Crystal	Case	Method	Remark	(+1/0) charge-transition level measured from the valence-band top of bixbyite In2O3 [eV]
tin in place of indium plus added hydrogen close to where amorphous Al2O3 meets the (001) surface of bixbyite-phase In2O3	0.9 Å into the bixbyite In2O3 from interface 1	TASK	one site in one model; a metastable level in HSE06; the passivant doesn't stay bonded at the defect; its depth differs with its charge; the same calculation in HSE06 missed its lab check	1.14